{"compound": "HfO2", "space_group": "P42/nmc", "system": "(100) surface, 8.8 Å film", "method": "r2SCAN", "remark": "doubtful", "minimum interatomic distance [Å]": 1.993}
{"compound": "BiTlSSe", "space_group": "C2/m", "method": "PBE", "minimum interatomic distance [Å]": 2.860}
{"compound": "Al2Ni3Sb2", "space_group": "Cm", "method": "PBE", "minimum interatomic distance [Å]": 2.459}
{"compound": "Ga2BaAs2", "space_group": "P21/c", "method": "PBE", "minimum interatomic distance [Å]": 2.543}
{"compound": "θ-Al2O3", "space_group": "C2/m", "method": "PBE", "minimum interatomic distance [Å]": 1.778}
{"compound": "Fe2GaAs", "space_group": "P21", "method": "LDA", "minimum interatomic distance [Å]": 2.286}
{"compound": "AlGa2InP4", "space_group": "Cm", "method": "PBEsol", "minimum interatomic distance [Å]": 2.340}
{"compound": "PdNiSi2", "space_group": "P21/m", "method": "PBE", "minimum interatomic distance [Å]": 2.294}
{"compound": "Cd3SSeTe", "space_group": "Cm", "method": "PBEsol", "minimum interatomic distance [Å]": 2.529}
{"compound": "LiAsSe2", "space_group": "C2/m", "method": "PBEsol", "minimum interatomic distance [Å]": 2.348}
{"compound": "Ag2BrI", "space_group": "C2/m", "method": "PBE", "minimum interatomic distance [Å]": 2.792}
{"compound": "GaAl2N2As", "space_group": "P21", "method": "PBE", "minimum interatomic distance [Å]": 1.919}
{"compound": "Zn2Mg2STe3", "space_group": "Cm", "method": "PBEsol", "minimum interatomic distance [Å]": 2.441}
{"compound": "PbMg", "space_group": "C2/m", "method": "PBE", "minimum interatomic distance [Å]": 3.191}
{"compound": "W3VGe2Si6", "space_group": "C2/m", "method": "PBEsol", "minimum interatomic distance [Å]": 2.577}
{"compound": "AlTaO4", "space_group": "C2/m", "method": "PBE", "minimum interatomic distance [Å]": 1.822}
{"compound": "Al2Ga3As2Sb3", "space_group": "Cm", "method": "PBEsol", "minimum interatomic distance [Å]": 2.456}
{"compound": "Cr2Ti3N5", "space_group": "C2/m", "method": "PBEsol", "minimum interatomic distance [Å]": 2.040}
{"compound": "ZnMgO2", "space_group": "Cm", "method": "r2SCAN", "minimum interatomic distance [Å]": 1.958}
{"compound": "Sn2GeSi", "space_group": "Cm", "method": "PBEsol", "minimum interatomic distance [Å]": 2.539}
{"compound": "HfCaRb2Se4", "space_group": "C2/m", "method": "PBEsol", "minimum interatomic distance [Å]": 2.656}
{"compound": "ReTaSi4", "space_group": "C2/m", "method": "PBE", "minimum interatomic distance [Å]": 2.635}
{"compound": "SnPb5Se6", "space_group": "C2/m", "method": "PBEsol", "minimum interatomic distance [Å]": 2.982}
{"compound": "Li2FeCoO4", "space_group": "C2/m", "method": "PBEsol", "minimum interatomic distance [Å]": 1.907}
{"compound": "MgSn2O3", "space_group": "P21/m", "method": "PBE", "minimum interatomic distance [Å]": 2.014}
{"compound": "Al3GaAs4", "space_group": "Cm", "method": "LDA", "minimum interatomic distance [Å]": 2.435}
{"compound": "NaLiS2", "space_group": "C2/m", "method": "PBEsol", "minimum interatomic distance [Å]": 2.123}
{"compound": "AlScYN3", "space_group": "C2/m", "method": "PBE", "minimum interatomic distance [Å]": 2.029}
{"compound": "NiPdGeSi", "space_group": "P21/m", "method": "PBEsol", "minimum interatomic distance [Å]": 2.334}
{"compound": "TiZrS4", "space_group": "P21/m", "method": "PBEsol", "minimum interatomic distance [Å]": 2.395}
{"compound": "BiAu3(100)", "space_group": "Pmmn", "system": "11.6 Å film", "method": "PBE", "remark": "doubtful", "minimum interatomic distance [Å]": 2.842}
{"compound": "PbGeO3", "space_group": "C2/m", "method": "PBEsol", "minimum interatomic distance [Å]": 1.834}